We ran r2SCAN shifted to the HSE06 gap on Ce2US6 [Immm] and found that its long-wavelength limit of the optical refractive index n∞ is 3.33, its electronic dielectric constant is 11.1, its refractive index at 589 nm is 2.83, its optical birefringence (λ → ∞) is 0.148, its birefringence value (Δn) at λ = 589 nm is 0.432 and its photon energy at which the direct absorption coefficient reaches 1 μm⁻¹ is 1.39 eV.

We ran r2SCAN on YSc2Pt [Cmcm] and found that its average QTAIM charge of Y is 1.30 e, its average QTAIM charge of Sc is 1.05 e and its average QTAIM charge of Pt is -3.40 e.

When barite-type O4PbS is calculated with r2SCAN+SOC, the r2SCAN band gap with spin-orbit coupling is 4.14 eV.

We ran r2SCAN on cubic MgNiZnZr [F-43m] and found that its formation energy per atom is -0.29 eV/atom.

We ran r2SCAN+rVV10 on tetragonal AsRbRh [P4/nmm] and found that its cell volume per atom is 30.1 Å³ per atom.

When trigonal Ag2BaSrZn2 [P-3m1] is calculated with r2SCAN, the Ba 5d projected DOS at the Fermi level (states/eV per Ba atom) is 0.87, the Sr 4d projected DOS at the Fermi level (states/eV per Sr atom) is 0.71, the Ag 4d projected DOS at the Fermi level (states/eV per Ag atom) is 0.029 and the Zn 3d projected DOS at the Fermi level (states/eV per Zn atom) is 0.004.

When monoclinic Co4Ga2La3 [C2/m] is calculated with r2SCAN, the 5d-projected electron count per La site in the occupied bands is 2.3, the mean energy of the filled lanthanum 5d states measured from the Fermi level is -2.01 eV, the 4f-projected electron count per La site in the occupied bands is 0.2, the mean energy of the filled lanthanum 4f states measured from the Fermi level is -1.46 eV, the 3d-projected electron count per Co site in the occupied bands is 7.8 and the mean energy of the filled cobalt 3d states measured from the Fermi level is -2.22 eV.

We ran r2SCAN on tetragonal La3SrZn2 [P4/mmm] and found that its bulk modulus is 30 GPa.

When ErCuIn [P-62m] is calculated with r2SCAN, the 5p-projected electron count per In site in the occupied bands is 2.5 and the mean energy of the filled indium 5p states measured from the Fermi level is -2.59 eV.

We ran r2SCAN on cubic CoFeGaIr [F-43m] and found that its formation energy per atom is -0.36 eV/atom.

When monoclinic C4H9CuNO3 [P21/c] is calculated with r2SCAN+rVV10, the energy above hull (E_hull) is 170 meV per atom, the atomization energy per atom is 4.30 eV/atom and the crystallographic density Dx is 2.07 g/cm^3.

We ran r2SCAN on LiGa(SeO3)2 [I-42d] and found that its dNN(Se–O) is 1.69 angstrom, its dNN(Ga–O) is 1.96 angstrom and its dNN(Li–O) is 1.98 angstrom.

When BaAlGeH [P3m1] is calculated with r2SCAN shifted to the HSE06 gap, the long-wavelength limit of the optical refractive index n∞ is 3.44, the electronic dielectric constant is 11.8, the refractive index at 589 nm is 4.71, the optical birefringence (λ → ∞) is 0.362, the birefringence value (Δn) at λ = 589 nm is 1.282 and the photon energy at which the direct absorption coefficient reaches 1 μm⁻¹ is 1.64 eV.

We ran HSE06 on monoclinic NSbSr2Zn [P21/m] and found that its calculated lowest direct bandgap is 1.51 eV, its bandgap calculated with spin–orbit coupling (SOC) is 1.00 eV and its calculated minimum direct band gap with spin-orbit coupling is 1.48 eV.

We ran r2SCAN on hexagonal As7Ni12Tb2 [P-6] and found that its average QTAIM charge of Tb is 1.60 e, its average QTAIM charge of Ni is 0.04 e and its average QTAIM charge of As is -0.52 e.

We ran r2SCAN on cubic GePd3 [Pm-3m] and found that its density of states at the Fermi level is 0.25 per eV per atom.

When tetragonal Ge10Sc11 [I4/mmm] is calculated with r2SCAN, the formation energy per atom is -0.89 eV/atom.

We ran r2SCAN on orthorhombic Ba3Pd2Sn3 [Cmcm] and found that its absorptive part of the interband relative permittivity at 0.5 eV is 29, its absorptive part of the interband relative permittivity at 0.75 eV is 24, its absorptive part of the interband relative permittivity at 1 eV is 21, its absorptive part of the interband relative permittivity at 1.25 eV is 18, its absorptive part of the interband relative permittivity at 1.5 eV is 17 and its absorptive part of the interband relative permittivity at 2 eV is 14.

We ran r2SCAN on the 119Sn nuclear gamma resonance (NGR) spectrum of rhombohedral Ag9Ca2Sn [R-3m] and found that its Sn isomer shift δ (vs. CaSnO3 or SnO2) is 2.72 mm/s, its electric quadrupole splitting at the tin nucleus is 0.71 mm/s, its principal EFG component Vzz at the Sn site is -8.57 ×10²¹ V/m² and its asymmetry parameter of the electric field gradient at Sn is 0.00.

When C30H30Er2N2O16 [P-1] is calculated with r2SCAN+rVV10 shifted to the HSE06 gap, the refractive index (589 nm, 42° from c) is 1.73, the index of refraction at 589 nm approximately perpendicular to the bc-plane is 1.76 and the RI at 589 nm (vibration direction 15° from b) is 1.79.

We ran HSE06 on triclinic C15H15F2N3O4S [P-1] and found that its calculated Eg is 2.91 eV.

We ran r2SCAN+rVV10 on trigonal AsI2Y2 [P-3m1] and found that its calculated Eg is 0.00 eV.

We ran r2SCAN+rVV10 on monoclinic NbRbS4Sr [P21/m] and found that its E(VB) − E(VB−1) is 0.00 eV.

We ran r2SCAN+rVV10 on RbPrTe4 [P4/nbm] and found that its K/G is 1.64, its longitudinal elastic wave velocity (vl) is 3.08 km s⁻¹, its shear wave velocity is 1.79 km s⁻¹, its Debye sound velocity vD is 1.98 km s⁻¹, its ΘD is 178 K and its κ_min is 0.34 W/m-K.